Calculated properties

Formula; Case; Theory; Remark; Result
amorphous InGaZnO4 surface at a coverage of 6.9 OH per nm²; "surface Ga atom (bonded to 3 O, and to O of the adsorbate; 1.2 Å below the adsorbate-free surface's top heavy atom) beside intact adsorbed Si(OEt)4, coverage 0.86 per nm²"; PBEsol ΔSCF on r2SCAN+rVV10 geometries; "its lab check passed, but had no case like this; one small patch, and a learned potential made the glass; the surface is metastable, as it has a lower form; partly dissociated, with a bond stretched by over 18%; a bond of the surface opens"; ΔBE(Ga 2p3/2) vs. the substrate peak 0.51 eV
bare In0.5Ga0.5As(110); "surface Ga atom (bonded to 3 As; 0.8 Å below the surface's top heavy atom; one of 3 alike)"; r2SCAN ΔSCF on r2SCAN+rVV10 geometries; "its lab check passed, but had no case like this; the alloy is an ordered stand-in"; "ΔBE(Ga 2p3/2) vs. the substrate peak 0.20 eV; ΔBE_initial(Ga 2p3/2) vs. substrate peak 0.12 eV; Ga 2p3/2 core-level shift from the substrate line (final-state part only) 0.08 eV"
fluorinated β-Ga2O3(010), with 2.9 terminal F and 8.7 bridging F per nm²; "surface Ga atom (bonded to 3 O and F; 3.0 Å below the surface's top heavy atom; one of 4 alike)"; HSE06 ΔSCF on r2SCAN+rVV10 geometries; "its lab check passed, but had no case like this; the surface is metastable, as it has a lower form"; ΔBE(Ga 2p3/2) vs. the substrate peak 0.33 eV
clean (110) surface of GaAs; "Ga atom (in C2H6Ga; bonded to 2 C, and to As of the surface) of reacted GaMe3 (split into C2H6Ga (on As) and CH3 (on Ga)), coverage 0.74 per nm²"; PBEsol ΔSCF on r2SCAN+rVV10 geometries; "not checked against measurements; other products may be lower"; Ga 2p3/2 binding energy shift relative to Ga bonded to 3 C in gas-phase trimethylgallium -0.89 eV